| compound | space group | functional | remark | result |
|---|---|---|---|---|
| double perovskite Ba₂MgTeO₆ | - | HSE06 | - | computed lowest direct bandgap 4.10 eV; computed E_g (with SOC) 4.10 eV; volumetric mass density 6.48 g/cm³; energy above the lowest-energy combination of other phases -63 meV/atom |
| Dy₂Sn₂O₇ | #227 | HSE06 with spin-orbit coupling where it matters, over all directions | without spin-orbit coupling | conduction-band effective mass 0.35 mₑ |
| HfBeSi | #194 | r²SCAN | - | formation enthalpy -0.68 eV per atom |
| Sr2(O2)F2 | C2/m | HSE06 | - | computed band-gap energy 5.04 eV |
| orthorhombic ZnGeN2 | Pna21 | a search for surface states (r²SCAN) | may differ on a face or cut of like energy | computed extension of empty surface states into the gap from the conduction band edge 0.08 eV; computed energy by which filled surface states extend into the bandgap 0.18 eV; computed energy range of the band gap covered by surface states 0.26 eV |
| Ba₃P₁₄ | #14 | r²SCAN+rVV10 | - | total magnetic moment per atom 0.00 μ_B/atom |
| BaSrInNbO6 | F-43m | r²SCAN | - | formation enthalpy -2.88 eV per atom |
| AgZr₁₅O₃₂(311̄) | #1 | r²SCAN | - | E_surf 1.22 J/m2 |